Computed values

The removal of one surface atom as SiHBr(g) on initially bare Si(111), with adatoms and rest atoms (2×2), after adsorbing 3.9 HBr per nm² (1.53 nm² cell) was studied in HSE06//r2SCAN+rVV10 (remark: not checked against measurements; a rebuilt layer, which a real surface needn't reach; an upper bound), where its E_rem, lowest value among the sites found, any ligands sourced from the surface equals 4.12 eV. The removal of one surface atom as Ge(g) on Ge(100)-p(2×2) + 1.6 S/nm², adsorbed on the bare buckled-dimer surface (surface unit cell of 1.28 nm²) was studied in rev-vdW-DF2//r2SCAN+rVV10 (remark: not checked against measurements; a rebuilt layer, which a real surface needn't reach; an upper bound), where its E_rem, lowest value among the sites found, any ligands sourced from the surface equals 4.21 eV. Within r2SCAN+rVV10, the removal of one surface atom as Ru(g) on F-adsorbed Ru(10-10) (θ = 6.5 F/nm², initially adsorbate-free surface) (surface unit cell of 0.92 nm²) (remark: not checked against measurements; an upper bound; its electronic state is in doubt; r2SCAN+rVV10's magnetism here may be an artefact) is found to have an E_rem, lowest value among the sites found, any ligands sourced from the surface of 7.54 eV. The removal of one surface atom as H2O(g) on hydroxylated α-Al2O3(1-102), with 4.1 terminal OH and 4.1 bridging OH per nm², after adsorbing 0.8 HCl per nm² (1.22 nm² cell) was studied in RPBE//r2SCAN+rVV10 (remark: not checked against measurements; an upper bound; the starting surface has a lower form), where its E_rem, lowest value among the sites found, any ligands sourced from the surface equals 1.13 eV. Within HSE06//r2SCAN+rVV10, the removal of one surface atom as NH3(g) on amorphous Si2N2O functionalized with 1.7 NH2, 3.4 OH and 3.4 NH nm⁻², plus 0.8 adsorbed HF nm⁻² (surface unit cell of 1.18 nm²) (remark: not checked against measurements; a rebuilt layer, which a real surface needn't reach; an upper bound; one patch of a glass that a learned potential made; the starting surface has a lower form) is found to have an E_rem, lowest value among the sites found, any ligands sourced from the surface of 4.42 eV. The removal of one surface atom as SiH4(g) on initially bare 4H-SiC(11-20), after adsorbing 11.2 H per nm² (1.07 nm² cell) was studied in r2SCAN+rVV10 (remark: not checked against measurements; an upper bound), where its E_rem, lowest value among the sites found, any ligands sourced from the surface equals 7.76 eV. Within r2SCAN+rVV10, the removal of one surface atom as NH3(g) on initially bare GaN(10-10), after adsorbing 8.1 H per nm² (0.99 nm² cell) (remark: not checked against measurements; an upper bound) is found to have an E_rem, lowest value among the sites found, any ligands sourced from the surface of 4.04 eV.